Calculated properties

[sX-LDA] monoclinic Bi2S3O12 [C2/c], Ag_{Bi}, substitution level 1/4: calculated widest gap near the Fermi level = 4.556 eV, calculated gap between filled and empty levels = 0.509 eV
[DFT-r2SCAN] Mg2Cd4Se3Te3 [Cm]: calculated widest gap near the Fermi level = 1.141 eV, calculated gap between filled and empty levels = 1.141 eV
[Hartree-Fock] trigonal Hf3ZrS2Se6 [P3m1]: calculated widest gap near the Fermi level = 6.824 eV, calculated gap between filled and empty levels = 6.824 eV
[DFT-HSE06] orthorhombic La3BiO7 [Cmcm]: calculated widest gap near the Fermi level = 2.925 eV, calculated gap between filled and empty levels = 2.925 eV
[WC] tetragonal LiAgCl2 [P-4m2]: calculated widest gap near the Fermi level = 2.641 eV, calculated gap between filled and empty levels = 2.641 eV
[HISS] Ba3HfTi2O9 [P-3m1]: calculated widest gap near the Fermi level = 4.476 eV, calculated gap between filled and empty levels = 4.476 eV
[B3PW91] orthorhombic NiTi2O5 [Cmcm]: calculated widest gap near the Fermi level = 3.308 eV, calculated gap between filled and empty levels = 3.308 eV, largest spin moment on one atom = 1.692 μB
[TM] orthorhombic InGa2Al5N8 [Pmm2], neutral V_{N} (site 3 of 6), 32-atom host supercell: calculated widest gap near the Fermi level = 1.809 eV, calculated gap between filled and empty levels = 0.000 eV
[GW (G₀W₀@PBEsol)] thortveitite-type In2Ge2O7, Si_{Ge}, dopant: Si, 16.7%: calculated widest gap near the Fermi level = 3.949 eV, calculated gap between filled and empty levels = 3.949 eV; vs experimental value: undoped In2Ge2O7 (C2/m): band gap = 4.43 eV
[HSE06@PBE] trigonal Cd2Zn2S3Se [P3m1], neutral Xe_{i}, 32-atom host supercell: calculated widest gap near the Fermi level = 0.986 eV, calculated gap between filled and empty levels = 0.986 eV
[DFT-PBEsol] monoclinic YCuW2O8 [P2/c], La_{Y}, substitution level 1/4 (remark: doubtful: the cell isn't fully relaxed): calculated widest gap near the Fermi level = 1.082 eV, calculated gap between filled and empty levels = 1.082 eV
[HSEsol] trigonal Cd2Zn2SeTe3 [P3m1], Sb_{Te} (site 2 of 3), substitution level 1/12: calculated widest gap near the Fermi level = 0.426 eV, calculated gap between filled and empty levels = 0.000 eV